LAK ΔSCF on r²SCAN geometries predicts that a Ga atom (neighbours O at 1.82, 1.82, 1.85 and 1.96 Å; nearest metal Ga at 3.17 Å) in amorphous oxide with a metal composition of In:Ga:Zn = 2:2:1 (undefected host, quenched structure no. 5) (remark: not checked against measurements; a learned potential made the glass) has a core-level Ga 2p binding-energy shift (relative to its element's mean in the defect-free film) of -0.16 eV.

r²SCAN ΔSCF predicts that a Ga atom (with a share of the trapped electrons; neighbours O at 1.80, 1.86 and 1.96 Å; nearest metal Ga at 2.47 Å; 1.45 Å from the defect) at an O vacancy (charge 0; the missing O was bonded to 3 Ga; nearest metals Ga at 1.4 Å, Ga at 1.7 Å, Ga at 2.1 Å, Ga at 3.5 Å and Ga at 3.5 Å) in amorphous oxide with a metal composition of In:Ga:Zn = 1:3:2 (remark: not checked against measurements; a learned potential made the glass) has a core-level Ga 2p binding-energy shift (relative to its element's mean in the defect-free film) of -0.57 eV.

HSE06 ΔSCF on r²SCAN geometries gives a random atom in amorphous In-Ga-Zn oxide (In:Ga:Zn = 1:2:1) (defect-free) (remark: not checked against measurements; a learned potential made the glass) a core-level Ga 2p binding-energy shift (relative to its element's mean in the defect-free film, mean over 8 sites) of 0.09 eV, a core-level Ga 2p binding-energy shift (relative to its element's mean in the defect-free film, lowest of 8 sites) of -0.07 eV, a core-level Ga 2p binding-energy shift (relative to its element's mean in the defect-free film, highest of 8 sites) of 0.34 eV, a scatter (1σ) of the core-level Ga 2p binding-energy shift (over 8 sites) of 0.16 eV, a core-level In 3d binding-energy shift (relative to its element's mean in the defect-free film, mean over 8 sites) of 0.05 eV and a core-level In 3d binding-energy shift (relative to its element's mean in the defect-free film, lowest of 8 sites) of -0.58 eV.

HSE06 ΔSCF predicts that a Ga atom (bonded to 4 O at 1.83 to 1.88 Å; 5.2 Å into the β-Ga2O3 from the interface) in a stack of amorphous-SiO2/β-Ga2O3(-201) stack (remark: atoms' shifts narrowly missed their lab check; one small model of the interface) has a core-level Ga 2p binding-energy shift (relative to the mean line inside the β-Ga2O3) of 0.05 eV.

HSE06 ΔSCF on r²SCAN geometries gives a Ga atom (neighbours O at 1.85, 1.88 and 1.92 Å; H at 1.56 Å; nearest metal Zn at 2.88 Å; 1.56 Å from the defect) at interstitial H (charge -1; as H on metal; nearest metals Ga at 1.6 Å, Zn at 2.1 Å, In at 2.7 Å, Zn at 3.2 Å and Ga at 3.3 Å) in amorphous oxide with a metal composition of In:Ga:Zn = 1:3:6 (remark: not checked against measurements; a learned potential made the glass; usually not the lowest form at this charge; includes a lasting rearrangement of the glass; without the cell's charged background, about 0.2 eV higher per unit of positive charge) a core-level Ga 2p binding-energy shift (relative to its element's mean in the defect-free film) of 0.07 eV.

LAK ΔSCF on r²SCAN geometries gives a Ga atom (neighbours O at 1.79, 1.82 and 1.83 Å; H at 1.84 Å; nearest metal In at 3.15 Å; 1.84 Å from the defect) at an O vacancy holding one H (charge +1; as H on metal; the missing O was bonded to 2 Ga and 1 Zn; nearest metals Zn at 1.9 Å, Ga at 1.9 Å, Ga at 1.9 Å, Ga at 3.2 Å and Ga at 3.4 Å) in amorphous oxide with a metal composition of In:Ga:Zn = 1:1:4 (remark: not checked against measurements; a learned potential made the glass; without the cell's charged background, about 0.2 eV higher per unit of positive charge) a core-level Ga 2p binding-energy shift (relative to its element's mean in the defect-free film) of 0.35 eV.

HSE06 ΔSCF on r²SCAN geometries gives a Ga atom (neighbours O at 1.88, 1.91, 2.06 and 2.08 Å; H at 1.60 Å; nearest metal Ga at 3.05 Å; 1.58 Å from the defect) at an O vacancy holding two H (charge 0; as two H on metals; the missing O was bonded to 3 Ga; nearest metals Ga at 1.6 Å, Ga at 2.1 Å, Ga at 2.8 Å, Ga at 2.9 Å and Zn at 3.3 Å) in amorphous InGaZnO4 cooled from the melt at 3 K/ps (remark: not checked against measurements; a learned potential made the glass; includes a lasting rearrangement of the glass) a core-level Ga 2p binding-energy shift (relative to its element's mean in the defect-free film) of -0.02 eV.

HSE06 ΔSCF on r²SCAN geometries predicts that a Ga atom (neighbours O at 1.82, 1.90 and 1.91 Å; H at 1.58 Å; nearest metal Ga at 3.23 Å; 1.58 Å from the defect) at an O vacancy holding two H (charge 0; as two H on metals; the missing O was bonded to 3 Ga; nearest metals Ga at 1.9 Å, Ga at 2.0 Å, Ga at 2.4 Å, Ga at 3.3 Å and Ga at 3.4 Å) in amorphous Ga-Zn oxide (Ga:Zn = 2:1) (remark: not checked against measurements; a learned potential made the glass) has a core-level Ga 2p binding-energy shift (relative to its element's mean in the defect-free film) of 0.37 eV.

r²SCAN ΔSCF on HSE06 geometries gives a Ga atom (bonded to 4 O at 1.81 to 1.90 Å; 2.5 Å from the defect's centre; 3.3 Å into the amorphous In3GaZn2O8 from the interface) at an O vacancy (charge +2; 2.8 Å into the amorphous In3GaZn2O8 from the interface) in a stack of amorphous Al2O3 on amorphous In3GaZn2O8 (remark: atoms' shifts narrowly missed their lab check; one small model of the interface; includes a wider rearrangement of the stack; atoms move off their sites) a core-level Ga 2p binding-energy shift (relative to the same atom without the defect) of -0.09 eV.

PBEsol ΔSCF on r²SCAN geometries gives a Cu dopant on a Ga site (CuGa) in zinc blende gallium arsenide (charge -2, atom: Ga with 4 As at 2.42 to 2.47 Å, 4.0 Å from the defect) (remark: such values missed their lab check, which had only other elements; one k-point can split like atoms by about 0.3 eV) a core-level Ga 2p binding-energy shift (relative to the perfect crystal) of -0.54 eV.

r²SCAN ΔSCF predicts that the Ga–Si complex (GaHf–SiHf) in ordered Hf0.5Zr0.5O2 in Pc, monoclinic (polar orthorhombic phase, Hf and Zr in alternate (001) planes, charge -1, atom: Ga with 6 O at 1.93 to 2.07 Å, part of the defect) (remark: such values missed their lab check, which had only other elements) has a core-level Ga 2p binding-energy shift (relative to Ga on Hf's site at charge -1) of -0.03 eV, an initial-state part of the Ga 2p shift (relative to Ga on Hf's site at charge -1) of -0.08 eV and a final-state (screening) part of the Ga 2p shift (relative to Ga on Hf's site at charge -1) of 0.05 eV.

r²SCAN ΔSCF predicts that the nearest metal to an H on metal at an O vacancy holding two H (charge 0) in amorphous In-Ga-O with In:Ga = 1:1 (remark: not checked against measurements; a learned potential made the glass; some sites include a lasting rearrangement of the glass) has a core-level Ga 2p binding-energy shift (relative to its element's mean in the defect-free film, mean over 6 sites where that is Ga) of -0.10 eV, a core-level Ga 2p binding-energy shift (relative to its element's mean in the defect-free film, lowest of 6 sites where that is Ga) of -0.43 eV, a core-level Ga 2p binding-energy shift (relative to its element's mean in the defect-free film, highest of 6 sites where that is Ga) of 0.13 eV and a scatter (1σ) of the core-level Ga 2p binding-energy shift (over 6 sites where that is Ga) of 0.21 eV.

r²SCAN ΔSCF predicts that a Ga atom (neighbours O at 1.86, 1.87, 1.88 and 1.89 Å; nearest metal Ga at 2.91 Å; 2.47 Å from the defect) at interstitial H (charge +1; as a hydroxyl; nearest metals Ga at 2.5 Å, In at 2.6 Å, In at 2.6 Å, In at 2.9 Å and In at 2.9 Å) in amorphous In-Ga-O with In:Ga = 1:2 (remark: not checked against measurements; a learned potential made the glass; includes a lasting rearrangement of the glass; without the cell's charged background, about 0.2 eV higher per unit of positive charge) has a core-level Ga 2p binding-energy shift (relative to its element's mean in the defect-free film) of 0.43 eV.

r²SCAN ΔSCF predicts that a Ga atom (neighbours O at 1.84, 1.87 and 1.88 Å; H at 1.56 Å; nearest metal Zn at 2.94 Å; 1.56 Å from the defect) at interstitial H (charge -1; as H on metal; nearest metals Ga at 1.6 Å, Ga at 2.4 Å, In at 2.4 Å, Zn at 2.5 Å and Zn at 3.2 Å) in amorphous oxide with a metal composition of In:Ga:Zn = 1:1:2 (remark: not checked against measurements; a learned potential made the glass; usually not the lowest form at this charge; without the cell's charged background, about 0.2 eV higher per unit of positive charge) has a core-level Ga 2p binding-energy shift (relative to its element's mean in the defect-free film) of -0.34 eV.

r²SCAN ΔSCF predicts that the vacancy–H complex (V_N–H_i) in wurtzite gallium nitride (charge 0, atom: Ga with 3 N at 1.97 to 2.06 Å and 1 Ga at 2.70 Å, 1.8 Å from the defect) (remark: such values missed their lab check, which had only other elements) has a core-level Ga 2p binding-energy shift (relative to the perfect crystal) of -0.38 eV, an initial-state part of the Ga 2p shift (relative to the perfect crystal) of 0.00 eV and a final-state (screening) part of the Ga 2p shift (relative to the perfect crystal) of -0.38 eV.

LAK ΔSCF on r²SCAN geometries gives a Ga atom (with a share of the trapped electrons; neighbours O at 1.86 and 1.94 Å; H at 2.15 Å; nearest metal Zn at 2.40 Å; 2.15 Å from the defect) at an O vacancy holding one H (charge -1; as H on metal; the missing O was bonded to 3 Ga; nearest metals Ga at 1.8 Å, Ga at 2.2 Å, Ga at 2.4 Å, Ga at 2.8 Å and Zn at 3.2 Å) in amorphous In-Ga-Zn oxide (In:Ga:Zn = 1:4:1) (remark: not checked against measurements; a learned potential made the glass; it may ionize in a larger cell; metals trap two of the electrons, and in HSE06 such forms are almost never as stable as charge +1; without the cell's charged background, about 0.2 eV higher per unit of positive charge) a core-level Ga 2p binding-energy shift (relative to its element's mean in the defect-free film) of -0.84 eV.